First-principles data

When a BaSr₃Sb₂O(100) slab in I4mm (5.0 Å film) is calculated with HSE06, the calculated minimum direct band gap is 1.136 eV.
When the (100) surface of Cs2PdHgCl6 in I4/mmm (7.4 Å film) is calculated with HSE06, the calculated minimum direct band gap is 3.374 eV.
When β-PtO₂ in Pnnm is calculated with HSE12, the calculated minimum direct band gap is 2.794 eV.
When the (100) surface of Ra2MgF6 in I4/mmm (8.2 Å film) is calculated with HSE12, the calculated minimum direct band gap is 7.814 eV.
When an InGaNAs(110) slab in Pmc2₁ (9.9 Å film) is calculated with HSE06, the calculated minimum direct band gap is 1.430 eV.
We ran HSE03+SOC on the (11-20) surface of GaAl3PSb3 in R3m (4.2 Å film) and found that its calculated minimum direct band gap is 2.139 eV.
When an AuAlS₂(101) slab in P4₂/m (12.5 Å film) is calculated with HSE06, the calculated minimum direct band gap is 3.814 eV.
We ran sX-LDA on the (100) surface of Be2HgZn3S6 in C2 (11.1 Å film) and found that its calculated minimum direct band gap is 2.985 eV.
We ran HISS on an ordered Cd₀.₇₅Hg₀.₂₅Te(112̄0) slab in P3m1 (11.5 Å film) and found that its calculated minimum direct band gap is 2.132 eV. In the lab, Cd0.75Hg0.25Te (alloy, F-43m) shows an optical gap of 1.03 eV (film, electrodeposited, annealed at 300 C, optical absorption).
When an InRhO₃(100) slab in Pnma (8.1 Å film) is calculated with HSE06, the calculated minimum direct band gap is 1.859 eV.
When Ti₃Pt₂NiSi₃ in Imm2 is calculated with r²SCAN, the calculated minimum direct band gap is 1.024 eV.
When a ScSeS(001) slab in C2/m (5.0 Å film) is calculated with HSE06, the calculated minimum direct band gap is 2.249 eV.
We ran PBEsol on Ag₂HgSiS₃Se in Cm and found that its calculated minimum direct band gap is 0.452 eV.
When the (100) surface of ZnIn2SnSb4 in I-42m (12.8 Å film) is calculated with r²SCAN, the calculated minimum direct band gap is 0.528 eV.
When a Na₃Ca₂TaO₆(001) slab in Fddd (4.9 Å film) is calculated with HSEsol, the calculated minimum direct band gap is 3.379 eV.
When SrN6 in Fddd is calculated with TPSS, the calculated minimum direct band gap is 3.995 eV.
We ran r2SCAN+D3(BJ)-ATM on ordered Mg₀.₅Cd₀.₂₅Zn₀.₂₅O in I4̄2m and found that its calculated minimum direct band gap is 1.922 eV.
When a (010) film of ScAlO3 (about 8 Å thick (on the ordered crystal's own axes), with Ga for the outermost Sc) is calculated with HSE06, the calculated minimum direct band gap is 4.741 eV.
We ran SG4 on the (100) surface of Cs2HgSnTe4 in I-42m (4.5 Å film) and found that its calculated minimum direct band gap is 1.539 eV.
When a NaBGeO₄(100) slab in I4̄ (4.8 Å film) is calculated with HSEsol+SOC, the calculated minimum direct band gap is 6.013 eV.
When a sheet of GeI2 in P-3m1 (2 layers) is calculated with HSE12s, the calculated minimum direct band gap is 2.885 eV.
When SrO₂ in Immm is calculated with HSE06, the calculated minimum direct band gap is 4.426 eV.
We ran HSE06 on a brookite TiO₂(010) slab (4.6 Å film) and found that its calculated minimum direct band gap is 5.056 eV. Measurements on bulk TiO2 (brookite, Pbca) find a band gap of 3.0 eV.
We ran PBEsol+D3(BJ) on a CsLiCd₃O₄(010) slab in Cm (7.5 Å film) and found that its calculated minimum direct band gap is 1.197 eV.